First-principles data

LC-ωPBE run on Ge_2Si≡Ge• near SiO2 on relaxed Si0.25Ge0.75(001), 0.5 Å into the Si0.25Ge0.75 from interface 2, total charge 0, reaction: Ge• + HCl → Ge-Cl + H (remark: one path at one site in one model; the released atom ends up bonded, not free; an end point may not be fully relaxed; the path dips below its start; the reactants have a lower arrangement; not checked against measurements) finished: reaction energy (final less initial state) = -0.91 eV
r2SCAN+rVV10 run on SiO2 on Si0.75Ge0.25(001) strained to Si, Si dangling bond (backed by two Si and one Ge, a centre of the Pb family) near the interface, 0.9 Å into the Si0.75Ge0.25 from interface 1, total charge 0, reaction: Si-H + H2S → Si-SH + H2 (remark: one path at one site in one model; the reactants have a lower arrangement; the products have a lower arrangement; not checked against measurements) finished: reaction energy (final less initial state) = 0.10 eV
HSE06 run on near-interface arsenic dangling bond (backed by two gallium atoms and one aluminum atom) in a stack of Al2O3 on arsenic-terminated GaAs(001), 1.0 Å into the GaAs from interface 2, the lower As-terminated (001) face of GaAs against Al2O3, total charge 0, reaction: As-H + H2O → As-OH + H2 (remark: one path at one site in one model; not checked against measurements) finished: reaction energy (final less initial state) = -0.18 eV
HISS run on vacant O site near the junction of SiO2 with the (001) surface of Ge, 0.5 Å into the amorphous SiO2 from interface 1, total charge 0, reaction: Si-Ge + H2 → Si-H + H-Ge (remark: one path at one site in one model; an end point may not be fully relaxed; may include a change elsewhere in the stack; the path dips below its start; the reactants have a lower arrangement; not checked against measurements) finished: reaction energy (final less initial state) = -0.95 eV
HSE06 run on Ga dangling bond with two Sb and one O back-bond near the Al2O3/Ga-terminated GaSb(001) interface, 0.2 Å into the GaSb from interface 1, the upper cation-terminated (001) face of GaSb against Al2O3, total charge 0, reaction: Ga• + H2O → Ga-OH + H (remark: one path at one site in one model; the released atom ends up bonded, not free; the reactants have a lower arrangement; the products have a lower arrangement; not checked against measurements) finished: reaction energy (final less initial state) = -0.38 eV
r2SCAN run on near-interface N dangling bond back-bonded to three Ga atoms in Al2SiO5/GaN(0001), 1.1 Å into the GaN from interface 2, the N face, (000-1), of GaN against Al2SiO5, total charge +1, reaction: among the atoms of N-H + H on an anion, a step that breaks N-H and O-H and forms N-H and O-H (remark: one path at one site in one model; the reactants have a lower arrangement; not checked against measurements) finished: reaction energy (final less initial state) = 0.00 eV